Simulation summary

| formula | space group | functional | maximum ρλ over the transport axes [×10⁻¹⁶ Ω m²] |
|---|---|---|---|
| RhB | Pnma | r2SCAN meta-GGA | 89.5 |